- CH2OH(ads) on C2H5-precovered Ru(10-15) with a C2H5 areal density of 5.9 × 10^14 cm⁻², slab area 1.35 × 10⁻¹⁴ cm² per cell: rev-vdW-DF2 (remark: the layer rearranges into a higher form than its reference, and a lower one may exist; the layer has a lower arrangement that the search missed; the search may have missed a lower arrangement of the layer) net Bader charge on the adsorbate -0.28 e, work function change on adsorption -0.20 eV, highest harmonic wavenumber of the adsorbate 3023 cm-1